According to SevenNet-l3i5 (machine-learned potential), Mg2Hg4Se5S (space group Cm) (+0.75% biaxial strain in the (100) plane) has a lowest q = 0 optical phonon frequency ν_opt (minus sign if imaginary) of 24.70 cm^-1.
At the DFT (r2SCAN) level, ordered KCd0.5Hg0.5Sb (space group P-6m2) shows a lowest q = 0 optical phonon frequency ν_opt (minus sign if imaginary) of 17.84 cm^-1.
At the r2SCAN+D3(BJ) level, γ-selenium(IV) oxide shows a lowest q = 0 optical phonon frequency ν_opt (minus sign if imaginary) of 30.45 cm^-1.
At the DFT (r2SCAN) level, Ga7N2P2As3 (space group R3m) (-0.75% (0001) biaxial strain) shows a lowest q = 0 optical phonon frequency ν_opt (minus sign if imaginary) of 40.19 cm^-1.
According to rev-vdW-DF2, ordered AuIn0.5Ga0.5Te2 (space group I-4) (pressure: 8 GPa) has a lowest q = 0 optical phonon frequency ν_opt (minus sign if imaginary) of -36.67 cm^-1.
According to PET-OMat-S+D3(BJ) (machine-learned potential), CuAgB2S4 (space group I-4) (+2.4% biaxial strain in the (100) plane) has a lowest q = 0 optical phonon frequency ν_opt (minus sign if imaginary) of 53.77 cm^-1.
According to BEEF-vdW, stannite CCdTS (+3.6% [100] uniaxial strain) has a lowest q = 0 optical phonon frequency ν_opt (minus sign if imaginary) of 55.48 cm^-1.
According to DFT (r2SCAN), ferroelectric LiTaO3 (space group R3c) (+1.6% biaxial strain in the (10-10) plane) has a lowest q = 0 optical phonon frequency ν_opt (minus sign if imaginary) of 142.0 cm^-1, an orientationally averaged electronic relative permittivity ε_r,∞ of 4.578 and a mean long-wavelength refractive index of 2.140. When unstrained LiTaO3 (R3c) is measured, the electronic permittivity is 4.73 (single crystal, at 500 nm, in the basal plane, square of index near 500 nm, not long-wavelength limit) and the refractive index is 2.175 (single crystal, at 589 nm).
According to PET-MAD-S 1.6 (machine-learned potential), intermetallic RuPtRhAl3 (space group Amm2) has a lowest q = 0 optical phonon frequency ν_opt (minus sign if imaginary) of 78.37 cm^-1.
At the DFT (PBEsol) level, MgHgS2 (space group P3m1) shows a lowest q = 0 optical phonon frequency ν_opt (minus sign if imaginary) of 23.18 cm^-1.
According to HISS, RhSn2 (space group Fm-3m) (-1% biaxial strain in the (001) plane) has a lowest q = 0 optical phonon frequency ν_opt (minus sign if imaginary) of 140.9 cm^-1.
According to hybrid DFT (HSE06), CaB2TiO6 (space group R-3c) (keeping the CaB2HfO6 lattice) has a lowest q = 0 optical phonon frequency ν_opt (minus sign if imaginary) of 47.88 cm^-1.
At the DFT (r2SCAN) level, Sn9Si (space group R3m) (+2% biaxial strain in the (0001) plane) shows a lowest q = 0 optical phonon frequency ν_opt (minus sign if imaginary) of 28.33 cm^-1.
At the PET-OMAD-S (machine-learned potential) level, the zirconium tantalum silicide ZrTaSi (space group I4/mmm) shows a lowest q = 0 optical phonon frequency ν_opt (minus sign if imaginary) of 135.6 cm^-1.
According to DFT (r2SCAN), intermetallic Sc4Ru (space group I4/m) has a lowest q = 0 optical phonon frequency ν_opt (minus sign if imaginary) of 113.9 cm^-1.
At the DFT (r2SCAN) level, scandium tantalate (space group C2/m) shows a lowest q = 0 optical phonon frequency ν_opt (minus sign if imaginary) of 71.21 cm^-1.